Simulation summary

triclinic CuH12N2O6Si [P-1] / vdW-DF-C09 / maximum site-projected spin moment: 0.559 μB